amorphous SiO2 with 4.1 OH/nm², reaction [C6H4N3]* + HfCp(NMe2)3 → NMe2* + [C6H4N3]Hf(C5H5)(NMe2)2 (HfCp(NMe2)3 = (cyclopentadienyl)tris(dimethylamido)hafnium) at a full inhibitor layer of benzotriazole (bound by benzotriazole + OH* → C6H4N3* + H2O; 2.1 per nm²), 1.45 nm² cell, gas at 10 Pa | transition-state theory on optB88-vdW//r2SCAN+rVV10 (remark: not checked against measurements; an unconfirmed saddle; one patch of a glass that a learned potential made; the slab has a lower form; with estimated vibrations) | log10 k_fwd (k_fwd in s⁻¹, adsorbed reactant) at 250 °C: -2.3
amorphous Al2O3 with 7.2 OH/nm², reaction Mo(CO)6 → Mo(CO)5* + CO at a full inhibitor layer of acetylacetone (enol) (bound by Hacac + OH* → C5H7O2* + H2O; 3.6 per nm²), less one molecule per cell,, 1.11 nm² cell, gas at 10 Pa | transition-state theory on optB88-vdW//r2SCAN+rVV10 (remark: not checked against measurements; one patch of a glass that a learned potential made; the slab has a lower form; with estimated vibrations) | log10 k_fwd (k_fwd in s⁻¹, adsorbed reactant) at 250 °C: -2.6
β-Si3N4(0001) with Si-H and NH surface densities of 6.0 and 6.0 nm⁻², reaction aniline → NHPh* + H* (by N-H scission, opening one of the surface's Si-N bonds), 1.50 nm² cell, gas at 10 Pa | transition-state theory on optB88-vdW//r2SCAN+rVV10 (remark: r2SCAN+rVV10 missed its lab check on sticking probabilities; with estimated vibrations) | log10 k_fwd (k_fwd in s⁻¹, adsorbed reactant) at 250 °C: -6.8
clean (100)-oriented TiN surface, reaction InMe3 → C3H8In* + H* (by C-H scission, with the H going to the surface's N; InMe3 = trimethylindium), 1.16 nm² cell, gas at 10 Pa | transition-state theory on rev-vdW-DF2//r2SCAN+rVV10 (remark: this method missed its lab check on sticking probabilities; with estimated vibrations) | log10 k_fwd (k_fwd in s⁻¹, adsorbed reactant) at 250 °C: 1.6
Si(100)-(2×1), with one H on each dimer atom, reaction Si-H* + RuO4 → Si-(RuO4·H)*, 1.18 nm² cell, gas at 10 Pa | transition-state theory on optB88-vdW//r2SCAN+rVV10 (remark: r2SCAN+rVV10 missed its lab check on sticking probabilities; a lower path may exist; a lower, reacted state exists; an electron probably moves on adsorption; with estimated vibrations) | log10 k_fwd (k_fwd in s⁻¹, adsorbed reactant) at 250 °C: 10.0
W(110) (clean surface), reaction [Cl]* + Hf(NMe2)4 → NMe2* + [Cl]Hf(NMe2)3 (Hf(NMe2)4 = tetrakis(dimethylamido)hafnium) at a full inhibitor layer of chlorotrimethylsilane (bound by SiMe3Cl → SiC3H9* + Cl*; 2.0 per nm²), 1.48 nm² cell, gas at 10 Pa | transition-state theory on optB88-vdW//r2SCAN+rVV10 (remark: not checked against measurements; from a constrained structure, not a true saddle; with estimated vibrations) | log10 k_fwd (k_fwd in s⁻¹, adsorbed reactant) at 250 °C: -3.8
amorphous HfO2 with 6.7 OH/nm², reaction Hf(NEtMe)4 → HfC12H32N4(H)* (in which the surface's O-H bond parts, with what it took from the surface in brackets; Hf(NEtMe)4 = tetrakis(ethylmethylamido)hafnium) at a full inhibitor layer of butanethiol (bound by BuSH + OH* → C4H9S* + H2O; 3.3 per nm²), less one molecule per cell,, 1.19 nm² cell, gas at 10 Pa | transition-state theory on optB88-vdW//r2SCAN+rVV10 (remark: not checked against measurements; from a constrained structure, not a true saddle; one patch of a glass that a learned potential made; with estimated vibrations) | log10 k_fwd (k_fwd in s⁻¹, adsorbed reactant) at 250 °C: 7.8
bare Ru(0001), reaction [C5H6O2]H* + Hf(MeCp)2Me(OMe) → [C5H6O2]Hf(MeCp)2(OMe)* + CH4 (Hf(MeCp)2Me(OMe) = methoxo(methyl)bis(methylcyclopentadienyl)hafnium) at a full inhibitor layer of acetylacetone (enol) (bound by Hacac → C5H7O2* + ½ H2; 2.5 per nm²), less one molecule per cell,, 1.57 nm² cell, gas at 10 Pa | transition-state theory on optB88-vdW//r2SCAN+rVV10 (remark: not checked against measurements; with estimated vibrations) | log10 k_fwd (k_fwd in s⁻¹, adsorbed reactant) at 250 °C: -2.1
Cu(111) (clean surface), reaction [C4H9S]* + Hf(OiPr)4 → OiPr* + [C4H9S]Hf(OiPr)3* (Hf(OiPr)4 = tetraisopropoxohafnium) at a full inhibitor layer of butanethiol (bound by BuSH → C4H9S* + ½ H2; 6.1 per nm²), 1.48 nm² cell, gas at 10 Pa | transition-state theory on optB88-vdW//r2SCAN+rVV10 (remark: not checked against measurements; a higher saddle may lie on the way; a surface atom is drawn up, over an unknown barrier; an inhibitor lifts off the surface, over an unknown barrier; an unconfirmed saddle; with estimated vibrations) | log10 k_fwd (k_fwd in s⁻¹, adsorbed reactant) at 250 °C: -11.2
amorphous MoO3 with an OH density of 4.1 nm⁻², as a model of native Mo oxide, reaction AcOH → OAc* + H* (by O-H scission; AcOH = acetic acid), 1.46 nm² cell, gas at 10 Pa | transition-state theory on HSE06-D3(BJ)//r2SCAN+rVV10 (remark: r2SCAN+rVV10 missed its lab check on sticking probabilities; a lower path may exist; one patch of a glass that a learned potential made; with estimated vibrations) | log10 k_fwd (k_fwd in s⁻¹, adsorbed reactant) at 250 °C: 6.8